DFT results

Formula; System; Functional; Remark; Result
HF on the fully Si–H terminated Si(111) surface; undissociated, 0.87 molecules/nm²; CCSD(T)-corrected RPA+rSE//r2SCAN+rVV10; not checked against measurements; adsorbate binding energy E_b (more negative = stronger binding) -0.08 eV
H2S/α-cristobalite SiO2(101) with 4.9 Cl nm⁻²; undissociated, 0.61 molecules/nm²; RPA+rSE@PBEsol//r2SCAN+rVV10; not checked against measurements; adsorbate binding energy E_b (more negative = stronger binding) -0.21 eV
SiHMe3 adsorbed on fluorinated α-Al2O3(0001), with 15.3 bridging F per nm²; undissociated, 0.73 molecules/nm²; ωB97M-V//r2SCAN+rVV10; not checked against measurements; adsorbate binding energy E_b (more negative = stronger binding) -0.31 eV
H2O adsorbed on the hydroxylated monoclinic HfO2 (-111) surface (2.3 terminal OH/nm² and 2.3 bridging OH/nm²); undissociated, 0.76 molecules/nm²; RPA@PBEsol//r2SCAN+rVV10; not checked against measurements; adsorbate binding energy E_b (more negative = stronger binding) -1.24 eV
cyclo[C(CH2CH3)CH2CH2CH2CH] adsorbed on Ir(211); -; optB88-vdW//rev-vdW-DF2; the same calculation in rev-vdW-DF2 missed its lab check; "adsorption energy ΔE_ads (exothermic negative) -2.32 eV; formation energy relative to CH4(g) and H2(g) 3.56 eV"
H2S adsorbed on bare GaAs(110); coverage 0.74 per nm², intact; RPA@PBEsol//r2SCAN+rVV10; this method missed its lab check; adsorbate binding energy E_b (more negative = stronger binding) -0.64 eV
H2O* on O-precovered Mo(110), 8.0 O nm⁻²; cell cross-section 1.12 nm^2; RPBE//rev-vdW-DF2; the same calculation in rev-vdW-DF2 missed its lab check on clean surfaces; "adsorption energy ΔE_ads (exothermic negative) -0.27 eV; ΔΔE_ads vs. clean surface (positive = weaker binding) 0.02 eV"
Zr(NEtMe)4 adsorbed on bare CoSi2(111), ending in a Si-Co-Si trilayer; undissociated, 0.91 molecules/nm²; rev-vdW-DF2; not checked against measurements; adsorbate binding energy E_b (more negative = stronger binding) -3.38 eV
SiH3CH3 on the Si-terminated C49-TiSi2(021) surface (a < c < b); -; optB88-vdW//rev-vdW-DF2; the same calculation in rev-vdW-DF2 missed its lab check; "adsorption energy ΔE_ads (exothermic negative) -0.35 eV; ΔE_f (vs. CH4(g), SiH4(g), H2(g)) -0.11 eV"
octafluorocyclobutane adsorbed on bare rutile TiO2(110); undissociated, 0.87 molecules/nm²; RPBE-D3//r2SCAN+rVV10; "not checked against measurements; depends on the slab's thickness"; adsorbate binding energy E_b (more negative = stronger binding) -0.27 eV
atomic H adsorbed on hydroxylated wurtzite ZnO(0001), with 5.6 bridging OH per nm²; adsorbate density 0.92 nm^-2; RPBE-D3//r2SCAN+rVV10; "not checked against measurements; a self-trapped state could be lower; the gap nearly closes, so it's sensitive to the cell and method; the slab has an unscreened polarization field; a bond of the surface opens"; "adsorbate binding energy E_b (more negative = stronger binding) -2.79 eV; E_ads (vs. ½ H2) -0.51 eV"
TaF5 adsorbed on hydroxylated monoclinic ZrO2(-111) with 4.5 × 10¹⁴ bridging OH per cm²; undissociated, 0.75 molecules/nm²; r2SCAN+rVV10; "not checked against measurements; counts from the monomer, though the vapour can be largely dimers; a bond of the surface opens"; adsorbate binding energy E_b (more negative = stronger binding) -3.76 eV